Q: What does DFT (r2SCAN) give for NbO2 in Pbca?
A: The density of states within about 0.4 eV of the Fermi level is 0.538 states/eV per atom and the energy relative to the I41/a structure is 81.66 meV/atom.